Computed values

formula  space group  system  method  remark  substitutional energy [eV]
Hf2ZrCo3  P4/mmm  Ni substituting for Co (14-fold site), 1 in 12  PET-OMat-S (machine-learned potential)  -  -0.03
La2Pt4Al3Si  P-4m2  Pd incorporated on the Pt sublattice (site 1 of 3), 1 in every 16 substituted  GGA-PBEsol  -  0.38
NiGa2O4  I41/amd  Pb substituting for Ga, 1 in 8  r²SCAN  doubtful: it includes the strain energy of another functional's geometry  2.52
MoCu5  P4/mmm  Pd incorporated on the Cu sublattice (site 2 of 3), 1 in every 45 substituted  r²SCAN  doubtful  -0.21
Sr4SbAs  P4/mmm  Y substituting for Sr, 1 in 16  PET-OMAD-S (machine-learned potential)  -  0.56
Sr2ZnAsBi  P-1  Cs substituting for Sr (3-fold site), 1 in 12  r²SCAN  -  2.48
NbVO5  Pnma  Ta incorporated on the Nb sublattice, 1 in every 4 substituted  r²SCAN+rVV10  -  -0.78
Ir2ZnGa  Fm-3m  Sn substituting for Ga, 1 in 8  PET-OMat-S (machine-learned potential)  -  0.68
ThSi2-type YSi2  I41/amd  Ta incorporated on the Y sublattice, 1 in every 10 substituted  HSE  doubtful: it includes the strain energy of another functional's geometry  2.94
GdIrIn  P31m  Pd incorporated on the Ir sublattice (next to 6 Gd and 3 In), 1 in every 9 substituted  HSE  doubtful: it includes the strain energy of another functional's geometry  -0.62
RuIr6Ga  P4/mmm  Zn incorporated on the Ga sublattice, 1 in every 4 substituted  PET-OMat-S (machine-learned potential)  -  0.34
wurtzstannite Cu2ZnSnS4  -  Se incorporated on the S sublattice (site 1 of 3), 1 in every 16 substituted  HSE  doubtful: it includes the strain energy of another functional's geometry  0.19